According to r²SCAN+rVV10, Cd5TeS4 (I-4, No. 82) has a shear modulus of elasticity of 16 GPa and a modulus of elasticity of 43 GPa.
At the HSE06+D3 level, LiCl (P63mc) shows a ΔHf of -2.07 eV/atom. In experiments on LiCl (cubic, Fm-3m), the formation enthalpy is -408.8 kJ/mol (298 K).
At the DFT-HSE06 level, Ba2Cd2(PO4)2(SeO3) (P21/c) shows a theoretical band-gap energy of 5.65 eV.
According to DFT-r2SCAN, LaPdPb (P-62m) has a ΔHf of -0.86 eV/atom.
At the r²SCAN+rVV10 level, KSbO3 (Fd-3m) shows a bulk elastic modulus of 135 GPa.
At the DFT-r2SCAN level, CdGe2O5 (P-1, No. 2) shows an ion-clamped dielectric constant (r²SCAN) of 3.88.
At the r²SCAN+rVV10 level, the (10-10) face of La3CuGeSe7 (P63, No. 173) (another cut) shows an E_surf of 0.79 J m-2.
According to DFT-r2SCAN, Sc7Au2Te2 (Imm2, No. 44) (remark: the magnetic order is undecided) has a largest site-resolved magnetic moment of 0.14 Bohr magnetons, a Js of 0.06 T, an absolute spin polarisation at the Fermi level of 13 % and an E(lowest non-FM order) − E(FM) of 2 meV per magnetic atom.